DFT results

crystal, space group, case, method, remark, result
rhombohedral In2Ga5P6Sb, No. 160, (0001) plane strained biaxially by +2.25%, PET-OMAD-S (machine-learned potential), -, "total energy per atom referenced to zero strain 9.741 meV/atom; average in-plane normal stress (+ tensile, − compressive) 2.974 GPa"
orthorhombic hafnium(IV) silicate (HfSiO4), No. 65, (010) plane strained biaxially by -2.4%, r2SCAN meta-GGA, doubtful: two programs disagree under PBEsol, total energy per atom referenced to zero strain 32.59 meV/atom
orthorhombic SrCaZnP2, No. 36, (001) plane strained biaxially by -1%, PET-OMat-S+D3(BJ) (machine-learned potential), -, "total energy per atom referenced to zero strain 1.678 meV/atom; average in-plane normal stress (+ tensile, − compressive) -1.210 GPa"
alpha-plumbous oxide, -, strained +6.75% in shear between [100] and [001], r2SCAN+rVV10, -, total energy per atom referenced to zero strain 6.029 meV/atom; shearing stress 1.436 GPa
tetragonal Ta5Mn4Ni, No. 123, (001) plane strained biaxially by +3%, HSE06 hybrid DFT, -, "total energy per atom referenced to zero strain 34.65 meV/atom; average in-plane normal stress (+ tensile, − compressive) 12.75 GPa"
tetragonal CoAg2Cu2, No. 139, (001) plane strained biaxially by +1%, PET-OMat-S (machine-learned potential), -, "total energy per atom referenced to zero strain 0.605 meV/atom; average in-plane normal stress (+ tensile, − compressive) 0.669 GPa"
tetragonal Sc4In2GaN7, No. 107, +1.6% strain applied along the [001] axis, r2SCAN meta-GGA, -, "total energy per atom referenced to zero strain 2.221 meV/atom; σ (uniaxial, tension positive) 3.915 GPa"
cubic BaSrZrTiO6, No. 216, +4.5% strain applied along the [001] axis, GGA-PBEsol, -, "total energy per atom referenced to zero strain 20.19 meV/atom; σ (uniaxial, tension positive) 10.24 GPa"
hexagonal CsY2TlTe4, No. 187, (0001) plane strained biaxially by +2.4%, PET-OMat-S (machine-learned potential), -, "total energy per atom referenced to zero strain 6.599 meV/atom; average in-plane normal stress (+ tensile, − compressive) 1.142 GPa"
RuCo4Al5, Cmmm, -2.4% biaxial strain in the (001) plane, r2SCAN meta-GGA, doubtful, total energy per atom referenced to zero strain 18.20 meV/atom
CoNiInSb, Pmma, "+3% biaxial strain in the (100) plane, other dimensions held", MACE-MPA-0 (machine-learned potential), -, "total energy per atom referenced to zero strain 20.58 meV/atom; average in-plane normal stress (+ tensile, − compressive) 5.794 GPa"
tetragonal copper zinc tin sulphide (Cu2ZnSnS4), No. 82, -2.4% strain applied along the [110] axis, SG4, -, "total energy per atom referenced to zero strain 3.008 meV/atom; σ (uniaxial, tension positive) -1.981 GPa"
orthorhombic NbAu5, No. 65, (001) plane strained biaxially by +2%, PET-OMat-S (machine-learned potential), -, "total energy per atom referenced to zero strain 3.881 meV/atom; average in-plane normal stress (+ tensile, − compressive) 1.712 GPa"
tetragonal TiNi4Al5, No. 123, (001) plane strained biaxially by -1%, SevenNet-0 (machine-learned potential), -, "total energy per atom referenced to zero strain 0.772 meV/atom; average in-plane normal stress (+ tensile, − compressive) -0.945 GPa"
zinc-blende SiGe, -, -1.2% strain applied along the [001] axis, r2SCAN meta-GGA, -, "total energy per atom referenced to zero strain 1.166 meV/atom; σ (uniaxial, tension positive) -1.447 GPa"
rhombohedral SnGeSeTe, No. 160, (10-10) plane strained biaxially by -1%, GGA-PBEsol, -, "total energy per atom referenced to zero strain 1.380 meV/atom; average in-plane normal stress (+ tensile, − compressive) -0.804 GPa"